DFT results

Ba2TiSnO6 (space group Fm-3m), at 3 GPa | r2SCAN meta-GGA | lowest ω_opt(Γ) (< 0 if imaginary) 130.4 cm-1 | average lattice thermal conductivity at 300 K 9.646 W m⁻¹ K⁻¹ | lattice thermal conductivity (κxx + κyy + κzz)/3 at 300 K with one isotope per element 9.762 W m⁻¹ K⁻¹
monoclinic HgScOSe (space group C2/m) | r2SCAN meta-GGA | lowest ω_opt(Γ) (< 0 if imaginary) 15.68 cm-1 | average high-frequency dielectric constant 8.328 | static refractive index n(0) averaged over directions 2.886
tetragonal MgZn4SSe4 (space group I-4m2), +1% strain applied along the [001] axis | DFT (PBEsol) | lowest ω_opt(Γ) (< 0 if imaginary) 46.15 cm-1
tetragonal Fr2WOCl5 (space group I4mm), external pressure of 4 GPa | DFT (PBEsol) | lowest ω_opt(Γ) (< 0 if imaginary) 42.22 cm-1
D022 VAl3 (space group I4/mmm), (110) in-plane biaxial strain of +1%, no out-of-plane cell relaxation | DFT (PBEsol) | lowest ω_opt(Γ) (< 0 if imaginary) 213.0 cm-1
tetragonal NiPt5Fe2 (space group I4/mmm) | r2SCAN meta-GGA | lowest ω_opt(Γ) (< 0 if imaginary) 58.81 cm-1
rhombohedral GaAl3BAs5 (space group R3m), (0001) biaxial strain, ε = -0.75% | HSE06 hybrid DFT | lowest ω_opt(Γ) (< 0 if imaginary) 50.21 cm-1
monoclinic Rb2CaThTe4 (space group P2/m) | r2SCAN meta-GGA | lowest ω_opt(Γ) (< 0 if imaginary) 44.86 cm-1 | average high-frequency dielectric constant 5.240 | static refractive index n(0) averaged over directions 2.289
trigonal Ga3AlN2As2 (space group P3m1) | DFT (PBEsol) | lowest ω_opt(Γ) (< 0 if imaginary) 46.65 cm-1
rhombohedral SnGePAs (space group R3m) | PET-OMat-S (machine-learned potential) | lowest ω_opt(Γ) (< 0 if imaginary) 60.00 cm-1
trigonal HfPtSe3Te (space group P3m1), (0001) biaxial strain, ε = -0.75% | r²SCAN+D3(BJ) | lowest ω_opt(Γ) (< 0 if imaginary) 21.16 cm-1
tetragonal Mg8Cu2AlZn (space group P422), +1% strain along [001], no Poisson relaxation | DFT (PBEsol) | lowest ω_opt(Γ) (< 0 if imaginary) 99.86 cm-1